## N on Si's site with added H near the interface of SiO2 on Si0.75Ge0.25(001) strained to Si, 2.4 Å into the Si0.75Ge0.25 from interface 1
r2SCAN results
remark: one site in one model; includes a wider rearrangement of the stack; not checked against measurements
H binding energy (positive if bound) relative to interstitial H 8.3 Å into Si<sub>0.75</sub>Ge<sub>0.25</sub>, Fermi level at the Si<sub>0.75</sub>Ge<sub>0.25</sub> VBM: 1.53 eV
E<sub>bind</sub>(H) w.r.t. H_i 8.3 Å into Si<sub>0.75</sub>Ge<sub>0.25</sub>, positive if bound, E<sub>F</sub> = E<sub>midgap</sub> of Si<sub>0.75</sub>Ge<sub>0.25</sub>: 1.74 eV
E<sub>bind</sub>(H) w.r.t. H_i 8.3 Å into Si<sub>0.75</sub>Ge<sub>0.25</sub>, positive if bound, E<sub>F</sub> at CBM(Si<sub>0.75</sub>Ge<sub>0.25</sub>): 1.35 eV